Simulation summary

ThPb (space group R-3m) by DFT-PBEsol → mean Fermi velocity 4.817 10⁵ m/s, shear modulus (Hill average) 33.04 GPa, Young's modulus (Hill average) 85.53 GPa, energy relative to the I41/amd structure 44.12 meV/atom, Poisson's ratio (Hill average) 0.294, longitudinal speed of sound in a polycrystal 3.007 km/s
NiAs-type RhTe by DFT (LDA) (remark: doubtful) → mean Fermi velocity 5.064 10⁵ m/s
VN (space group P63/mmc) by DFT-PBEsol (remark: doubtful) → mean Fermi velocity 2.658 10⁵ m/s
Ni3Au (space group Pm-3m) by DFT-PBEsol (remark: doubtful) → mean Fermi velocity 1.954 10⁵ m/s